First-principles data

Formula; Symmetry; Case; Theory; Remark; Result
AlFeCu₂O₄; No. 164; (101̄0) slab, d_slab = 7.3 Å; r²SCAN+rVV10; doubtful: it includes the strain energy of another functional's geometry; surface energy per unit area 1.11 J/m²
RhZrMg₂; No. 12; neutral Zr monovacancy (VZr), cell size N_atoms = 32; HSE06; -; electronic density of states near the Fermi level (within about 0.4 eV) 0.468 states/eV per atom
IrLa₂; No. 164; (101̄0) slab, d_slab = 10.9 Å; HSE06; -; electronic density of states near the Fermi level (within about 0.2 eV) 0.873 states/eV per atom
GaCuTe₂; No. 156; -; PBEsol+D3(BJ); -; electronic density of states near the Fermi level (within about 0.4 eV) 0.240 states/eV per atom
VN; I41md; Pb substituting for V, 1 in 18; MACE-MPA-0+D3(BJ) (machine-learned potential); -; energy of substitution 5.76 eV
Cs3KTe2Cl8I4; P-4m2; -; r²SCAN; -; "crystallographic density Dx 3.696 g/cm³; mean nearest-neighbour distance 2.934 Å; lattice parameter a 7.903 Å; length of lattice vector c 10.68 Å; average bond length from Cs to its 12 closest atoms 3.908 Å; average bond length from K to its 12 closest atoms 3.881 Å"
TlYGeBr₆; -; slab cut parallel to the (112̄0) plane, thickness ≈ 14 Å, indices referred to the ordered cell, Cl substituted for the outermost Br; r²SCAN; -; IP 6.67 eV
PtNi3GeSi3; R3; -; r²SCAN; -; electronic density of states near the Fermi level (within about 0.4 eV) 0.369 states/eV per atom
Ga4Al4N7P; Pm; Ge substituting for Al (site 1 of 4), 1 in 8; r²SCAN+SOC; doubtful: it includes the strain energy of another functional's geometry; energy of substitution 3.65 eV
Sn₃Ni₂; -; slab cut parallel to the (0001) plane, around 12 angstroms thick, outermost tin swapped out for aluminum; HSE12s; -; theoretical E_gap 0.00 eV
ordered Cd₀.₇₅Zn₀.₂₅S; No. 38; neutral Cd monovacancy (VCd) (site 1 of 2), cell size N_atoms = 32; PBEsol; -; "theoretical largest gap near EF 1.240 eV; theoretical energy separation between the highest filled and lowest empty states 0.000 eV"
Ti₆CBi₂; No. 139; -; MACE-MPA-0 (machine-learned potential); doubtful: it relaxed to a cell whose proportions differ from the given one's by over 8%; "G_VRH 37.47 GPa; VRH Young's modulus 101.7 GPa; single-crystal elastic constant C11 157.5 GPa; single-crystal elastic constant C12 95.87 GPa; single-crystal elastic constant C13 109.5 GPa; single-crystal elastic constant C33 128.3 GPa"
Au₂Ca₄Ge; No. 166; (101̄1) slab, d_slab = 4.3 Å; PBEsol; -; electronic density of states near the Fermi level (within about 0.2 eV) 1.044 states/eV per atom
VCoO₄; No. 12; -; PBEsol; -; theoretical lowest direct bandgap 0.482 eV
HgCd₂MgTe₄; No. 160; (112̄0) slab, d_slab = 11.5 Å; HISS; -; electron affinity (EA) 3.79 eV
BiSn₂Ga; No. 122; (110) slab, d_slab = 4.5 Å; WC; doubtful: it includes the strain energy of another functional's geometry; surface energy per unit area 0.44 J/m²